Within r²SCAN, the tetragonal YNi₂Zn₄ (101) surface (space group I4/mmm) (11.7 Å thick) is found to have a work function of 4.65 eV.
the hexagonal TiPtGa (11-20) surface (space group P6₃/mmc) (8.7 Å thick) was studied in LDA, where its work function equals 5.09 eV.
Within GGA-PBEsol, the rhombohedral Fe₂Co₂Ni (11-20) surface (space group R3m) (3.7 Å thick) is found to have a work function of 4.40 eV.
the monoclinic Ca₂Pd₂Ge (100) surface (space group C2/c) (9.4 Å thick) was studied in r2SCAN+SOC, where its work function equals 2.95 eV.
Within GGA-PBEsol, the orthorhombic Ta₃W₂C₅ (010) surface (space group Immm) (4.4 Å thick) is found to have a work function of 3.78 eV.
Within HSE, the orthorhombic ScTiNi (001) surface (space group Pnma) (14.7 Å thick) is found to have a work function of 2.77 eV.
A Zn-for-Cu substitution in a sheet of CuC₄N₂H₄Cl₂ (1 of 4 replaced) was studied in LDA (remark: doubtful: the run may have ended in a false, metastable or unconverged electronic or spin state), where its work function equals 5.20 eV.
the tetragonal FePt₂ (001) surface (space group I4₁/amd) (5.7 Å thick) was studied in GGA-PBEsol, where its work function equals 5.29 eV.
Within HSE12s+SOC, the orthorhombic NbW₂Mo₃ (100) surface (space group Cmmm) (9.0 Å thick) is found to have a work function of 4.69 eV.
The (001) surface of RhPt2Pd8 (space group C2/m) (17.7 Å film) was studied in SOGGA, where its work function equals 4.93 eV.
the monoclinic Ta₅Mo (100) surface (space group C2/m) (4.9 Å thick) was studied in HSE (remark: doubtful), where its work function equals 3.67 eV.
Within r2SCAN+rVV10, the trigonal Pt₂Al₃ (11-20) surface (space group P-3m1) (8.4 Å thick) is found to have a work function of 4.93 eV.
the tetragonal Zr₂Rh₂In (100) surface (space group P4/mbm) (11.2 Å thick) was studied in GGA-PBEsol, where its work function equals 3.68 eV.
the tetragonal NbRh₂Al₃ (110) surface (space group P4/mmm) (8.3 Å thick) was studied in r2SCAN+SOC, where its work function equals 4.54 eV.
Within WC, the trigonal La₃Pd₆Zn₂Al (10-10) surface (space group P-3m1) (14.7 Å thick) is found to have a work function of 3.61 eV.
Within HISS, the cubic Mn₂FeSn (110) surface (space group F-43m) (6.3 Å thick) is found to have a work function of 4.17 eV.
A neutral Se vacancy in a sheet of ordered Zr₀.₅Ti₀.₅SeTe (cell size N_atoms = 36) was studied in LDA, where its work function equals 5.12 eV.
the cubic RhAuCuZn (110) surface (space group F-43m) (4.3 Å thick) was studied in r2SCAN+D3(BJ)+SOC, where its work function equals 4.86 eV.
The (001) surface of W4AlSe8 (space group F-43m) (10.1 Å film) was studied in r2SCAN+D3(BJ)+SOC, where its work function equals 4.61 eV.
Within HSE, the orthorhombic BaHg₂ (110) surface (space group Imma) (10.8 Å thick) is found to have a work function of 2.78 eV.
the orthorhombic Pt₅Cu₂Ga (100) surface (space group Pbam) (8.1 Å thick) was studied in BEEF-vdW, where its work function equals 5.19 eV.
The (110) surface of Ag3Cu2 (space group I4/mmm) (7.9 Å film) was studied in HSE12s, where its work function equals 4.08 eV.
A thin film exposing the (110) face of ordered Ta₂W₀.₅Mo₀.₅ (approximately 9 Å thick, with Ti on the outermost W sites) was studied in GGA-PBEsol, where its work function equals 4.72 eV.
the tetragonal Ta₂NbO₆ (001) surface (space group P4₂/mnm) (13.0 Å thick) was studied in LDA, where its work function equals 3.63 eV.